r2SCAN meta-GGA run on MgAl₃(221) surface [Pm-3m, No. 221] finished: specific surface energy = 0.92 J m-2
r2SCAN meta-GGA run on SrNb₃O₆ [P6₃/mcm, No. 193] finished: G = 77 GPa, Young's modulus E = 193 GPa
r2SCAN meta-GGA run on Mg₃Ni₅Pt [P6₃22, No. 182], neutral Mg vacancy, magnesium-rich environment finished: formation energy E_f = 2.27 eV
HSE06 hybrid DFT run on AgCuZnSiS₄ [P2₁/c, No. 14] finished: average volume per atom = 19.9 Å³/atom
r2SCAN meta-GGA run on Zr₄Cu₄In₃Sn [P-43m, No. 215] finished: net spin moment = 0.00 μB/atom
r²SCAN+rVV10 run on CsLa2AgSe4 [C2/m] finished: average volume per atom = 31.3 Å³/atom
r2SCAN meta-GGA run on ZrSnO₃ [P2₁/c, No. 14] finished: bulk modulus K = 40 GPa
r²SCAN+D4 run on KLa₃NiPtTe₃ [P-3m1, No. 164] finished: net spin moment = 0.00 μB/atom